First-principles data

According to DFT (LDA), C2NbTa (P-6m2, no. 187) has a lattice constant a of 3.006 angstrom and a unit cell dimension c of 5.687 angstrom. At the DFT-PBEsol level, the Al(Si) defect in NiSi (Pmmn, no. 59) (doped with 25% aluminum) shows a lattice constant a of 2.931 angstrom, a length of lattice vector b of 3.290 angstrom, a unit cell dimension c of 4.765 angstrom, an average of the 6 shortest interatomic distances from the doping site of 2.399 angstrom and a change in cell volume per atom of 1.623 %. At the DFT (r2SCAN) level, L21 Cu2InSc shows a lattice constant a of 6.369 angstrom. As measured, Cu2InSc (Fm-3m) has a = 6.362 Å (MnCu2Al type). At the DFT-PBEsol level, the Nb(Sn) defect in cubic perovskite BaO3Sn (1 of 7 replaced) shows a lattice constant a of 4.154 angstrom, an average of the 6 shortest interatomic distances from the doping site of 1.994 angstrom and a change in cell volume per atom of 1.396 %. At the DFT (r2SCAN) level, Ga substituting for Si (site 2 of 2) in ZrSiC2 (P3m1) (1 in 8) shows a lattice constant a of 3.336 angstrom, a unit cell dimension c of 11.24 angstrom, an average of the 4 shortest interatomic distances from the doping site of 2.109 angstrom and a change in cell volume per atom of 1.448 %. At the DFT-PBE level, RhCu2Ni (Pmm2) shows a lattice constant a of 2.620 angstrom, a length of lattice vector b of 4.232 angstrom, a unit cell dimension c of 4.453 angstrom, a density ρ of 9.710 g cm⁻³, an average nearest-neighbor distance of 2.560 angstrom and an average distance from Cu to its 12 nearest neighbors of 2.596 angstrom. According to DFT-PBEsol, Pb5S4Se2Sn (P1, no. 1) has a lattice constant a of 4.201 angstrom, a length of lattice vector b of 8.404 angstrom and a unit cell dimension c of 9.395 angstrom. According to DFT (LDA), Co2NiSi6 (P-3m1, no. 164) has a lattice constant a of 3.739 angstrom and a unit cell dimension c of 9.218 angstrom.